Calculated properties

According to HSE, H at an interstitial site in amorphous In-Ga-Zn oxide (In:Ga:Zn = 2:2:1 at. ratio) (remark: a learned potential made the glass; not checked against measurements; the RPA puts such levels lower in energy; some of its traps are shallow in r2SCAN, and may ionise in a larger cell) has a standard deviation over samples of the transition level (+1/-1, between each charge's most stable site) of 0.23 eV.